DFT results

According to r2SCAN, Os2ReNb3 (space group #164) (spin-unpolarized) has a formation energy of -0.25 eV per atom. At the r2SCAN, of the electrons alone, at long wavelengths level, TaNCl2 (space group #44) shows a birefringence Δn of 1.096 and a refractive index n of 2.526.